Simulation summary

Within HSE06, an Ir-for-Al substitution in CuAu-ordered AlGaAs2 (alloy with ordered site occupancies) is found to have a nearest-neighbour distance dNN of Ir (neighbour: As), charge +2 of 2.36 Å, an off-center displacement of Ir (charge state +2) of 0.05 Å, a nearest-neighbour distance dNN of Ir (neighbour: As), charge +1 of 2.38 Å, an off-center displacement of Ir (charge state +1) of 0.06 Å, a nearest-neighbour distance dNN of Ir (neighbour: As), charge 0 of 2.38 Å and an off-center displacement of Ir (charge state 0) of 0.23 Å.